Crystal & Space group & System & Method & Result \\
\hline
Hf4ZrS2Se8 & No. 156 & substitutional Sc on the Hf site (site 4 of 4), sublattice concentration 1/12 & r2SCAN+D3(BJ) & lattice parameter a 3.736 angstrom; cell parameter along the c axis 30.36 angstrom; mean dopant–neighbour distance over the 6 closest atoms 2.677 angstrom; relative change in volume per atom -0.886 % \\
Y3BiTe2 & C2/m & - & DFT-r2SCAN & lattice parameter a 7.618 angstrom; length of lattice vector b 13.18 angstrom; cell parameter along the c axis 4.406 angstrom; theoretical density 6.726 g/cm^3; nearest-neighbor distance averaged over all atoms 3.105 angstrom; β (conventional cell) 125.3 degrees \\